Computed values

PET-MAD-S 1.6+D3(BJ) (machine-learned potential) run on Hg4CdAs2I4 (space group P21), neutral Hg vacancy (site 4 of 4), 44-atom cell, from the pure elements finished: defect formation energy = 1.60 eV
DFT (r2SCAN) run on silver thallium telluride (AgTl3Te2) (space group P21/c), neutral Te on the Tl site (8-fold site), 24-atom cell, from the pure elements finished: defect formation energy = 1.32 eV
SevenNet-l3i5 (machine-learned potential) run on CsB3H8 (space group Cmcm), neutral Cs vacancy, 72-atom cell, from the pure elements finished: defect formation energy = 2.29 eV
TM run on MgTaPd6 intermetallic (space group P4/mmm), neutral Ta vacancy, 32-atom cell, from the pure elements (remark: doubtful: it includes the strain energy of another functional's geometry) finished: defect formation energy = 4.32 eV
DFT (LDA) run on Sn2Ge3S2Se3 (space group Cm), neutral Se vacancy (site 2 of 3), 30-atom cell, from the pure elements (remark: doubtful: it includes the strain energy of another functional's geometry) finished: defect formation energy = 2.47 eV
PET-OMat-S (machine-learned potential) run on YRh4NiGa2 intermetallic (space group P4/mmm), neutral Ga on the Y site, 32-atom cell, from the pure elements finished: defect formation energy = 0.75 eV
rVV10 run on 2H-NbTe2 (space group P63/mmc), neutral Nb vacancy, 24-atom cell, Te-rich finished: defect formation energy = 1.03 eV
DFT-PBEsol run on Ti3Ga5 (space group Pmmm), neutral Ga vacancy (site 1 of 4), 32-atom cell, Ga-rich finished: defect formation energy = 1.23 eV
vdW-DF3-opt1 run on strontium zinc bismuth hydride (SrZnBiH) (space group P3m1), neutral H vacancy, 36-atom cell, from the pure elements (remark: doubtful) finished: defect formation energy = 0.73 eV
rev-vdW-DF2 run on Sr8Pd5Au (space group I-4), neutral Au interstitial, 28-atom cell, from the pure elements (remark: doubtful: it includes the strain energy of another functional's geometry) finished: defect formation energy = -0.36 eV
DFT (LDA) run on Ge3BiGaTe6 (space group Cm), neutral Ge vacancy (site 2 of 3), 33-atom cell, from the pure elements finished: defect formation energy = 1.02 eV
r2SCAN-L run on WNbS3Te (space group Pm), neutral S vacancy (site 2 of 3), 36-atom cell, from the pure elements (remark: doubtful: it includes the strain energy of another functional's geometry) finished: defect formation energy = 2.95 eV